Calculated properties

crystal  symmetry  system  theory  result
In8ZnAg3  -  (111) thin film, approximately 11 Å thick, with Sn on the outermost In sites  DFT (r2SCAN)  density of states within about 0.2 eV of the Fermi energy 0.462 states/eV per atom
Sc2Ti2CBi2  -  (001) thin film, thickness: approx. 15 Å, indexing: ordered cell, substitution: Lu for outermost Sc  DFT (PBEsol)  density of states within about 0.2 eV of the Fermi energy 0.713 states/eV per atom
Pd2NpGe2(100) surface  No. 139  4.1 Å thin film  DFT-LDA  density of states within about 0.2 eV of the Fermi energy 2.383 states/eV per atom; spin polarisation of the electronic states near the Fermi level 73.53 %; maximum atom-resolved spin moment 3.672 μ_B
Pd3V(0001) surface  No. 194  4.4 Å thin film  hybrid DFT (HSE06)  density of states within about 0.2 eV of the Fermi energy 0.319 states/eV per atom; spin polarisation of the electronic states near the Fermi level 67.15 %; maximum atom-resolved spin moment 2.029 μ_B
In4Pd5Hf(101) surface  No. 123  9.7 Å thin film  r2SCAN+D3(BJ)-ATM+SOC  density of states within about 0.2 eV of the Fermi energy 0.498 states/eV per atom
CrPt5  -  (010) film, about 12 Å thick  DFT (PBEsol)  density of states within about 0.2 eV of the Fermi energy 1.288 states/eV per atom; spin polarisation of the electronic states near the Fermi level 44.12 %; maximum atom-resolved spin moment 2.424 μ_B
WRuO5(110) surface  No. 51  4.0 Å thin film  DFT (r2SCAN)  density of states within about 0.2 eV of the Fermi energy 0.327 states/eV per atom
Hf4Sb2AsP(11-20) surface  No. 164  5.7 Å thin film  hybrid DFT (HSE06)  density of states within about 0.2 eV of the Fermi energy 0.244 states/eV per atom